Simulation summary

formula	symmetry	case	functional	remark	result	expt.
CCaO3	R32	-	HSE06+BSE	-	electron–hole binding energy of the lowest direct excitonic state 3.307 eV; spectral position of the lowest-energy bright exciton 5.702 eV; 589 nm refractive index with excitonic contributions included 1.716	CCaO3 (calcite, R-3c): refractive index = 1.6 (at 589 nm, single value)
ZrS2O6	P-3m1	-	HSE06+BSE	-	electron–hole binding energy of the lowest direct excitonic state 1.103 eV; spectral position of the lowest-energy bright exciton 4.214 eV; strong-absorption edge at α = 10 × 10⁴ cm⁻¹ 4.339 eV; reflectance at 589 nm 10.54 %; refractive index n (λ = 589 nm) 1.961	-
Xe	P63/mmc	under 3 GPa pressure	HSE06+BSE	-	electron–hole binding energy of the lowest direct excitonic state 0.650 eV; spectral position of the lowest-energy bright exciton 6.961 eV; 589 nm refractive index with excitonic contributions included 1.837	Xe (solid, Fm-3m) at ambient pressure: exciton binding energy = 1 eV (Γ(3/2) exciton series, VUV absorption exciton series), refractive index = 1.443 (at 546.1 nm, solid at the triple point)
Cl2OSe	P21/m	-	HSE06+BSE	-	electron–hole binding energy of the lowest direct excitonic state 1.824 eV; spectral position of the lowest-energy bright exciton 2.549 eV	-
CaF6Sn	Fm-3m	-	HSE06+BSE	-	electron–hole binding energy of the lowest direct excitonic state 3.167 eV; spectral position of the lowest-energy bright exciton 5.563 eV; 589 nm refractive index with excitonic contributions included 1.441	-
F3Kr	P21/c	-	HSE06+BSE	-	electron–hole binding energy of the lowest direct excitonic state 4.161 eV; spectral position of the lowest-energy bright exciton 3.045 eV	-
O9Sc4Sr3	R3	-	HSE06+BSE	-	electron–hole binding energy of the lowest direct excitonic state 0.812 eV; spectral position of the lowest-energy bright exciton 4.375 eV; 589 nm refractive index with excitonic contributions included 2.027	-
CaO2	I4/mmm	-	HSE06+BSE	-	electron–hole binding energy of the lowest direct excitonic state 1.956 eV; spectral position of the lowest-energy bright exciton 4.589 eV; 589 nm refractive index with excitonic contributions included 1.879	refractive index = 1.895 (tetragonal, at 589 nm)
Ba2LaO6Ta	R-3	uniaxial strain ε = -0.75% along [1-100]	G0W0+BSE	doubtful	electron–hole binding energy of the lowest direct excitonic state 0.606 eV; 589 nm refractive index with excitonic contributions included 2.204	-
NaAlSiO4	I-4	I-4 order with 33% unlike pairs	HSE06+BSE	-	electron–hole binding energy of the lowest direct excitonic state 0.921 eV; 589 nm refractive index with excitonic contributions included 1.598	NaAlSiO4 (nepheline, P63): refractive index = 1.542 (at 589 nm)
MgMoO6Te	P21212	-	HSE06+BSE	-	electron–hole binding energy of the lowest direct excitonic state 0.805 eV; spectral position of the lowest-energy bright exciton 3.440 eV; 589 nm refractive index with excitonic contributions included 2.329	-
Al3N4Sc	P-43m	-	HSE06+BSE	-	electron–hole binding energy of the lowest direct excitonic state 0.476 eV; 589 nm refractive index with excitonic contributions included 2.302	-